First-principles data

NbO(O2)2(OH)²⁻ ion in water solution, roughly pentagonal pyramidal, singlet, ligand bound by 4 O; ligand, in any protonation state: peroxide / B3LYP-D4/C-PCM with no outer waters / distance from Nb to the nearest O donor atom of the ligand 2.017 angstrom / longest bond length from Nb to the ligand's O 2.026 Å / Nb–oxo bond length 1.766 angstrom / Nb–O(hydroxo) bond length 2.042 angstrom